{"compound": "W in hcp Ru at the symmetric tilt grain boundary with boundary plane (101̄3) and rotation axis [12̄10]", "system": "substituting for Ru 2.6 Å from the boundary plane, one solute atom per 0.67 nm²", "method": "DFT-r2SCAN", "remark": "this method missed its lab check", "ΔE_seg (bulk Ru substitutional reference, negative = exothermic segregation) [eV]": 0.01}